Simulation summary

[optB86b-vdW] bilayer of SnSSe (S-Sn-Se from the bottom) on SnSSe (Se-Sn-S from the bottom) sliding from AcB CaB to AcB AbC stacking, stacking order: bottom → top, anions: uppercase (remark: not checked against measurements; sensitive to the choice of valence shells): interlayer BE = 20.16 meV/Å^2, energy barrier to lateral sliding of the layers = 22.31 meV per unit cell, sliding energy barrier per unit area = 1.831 meV/Å^2, maximum interlayer shear stress = 429 MPa
[DD-RSH-CAM] orthorhombic silicon carbodiimide nitride (Si₂CN₄) [Aea2], antimony atom occupying a carbon lattice site (Sb_C): r_min(Sb–N), charge state q = -3 = 1.92 Å, Sb off-site displacement, q = -3 = 1.03 Å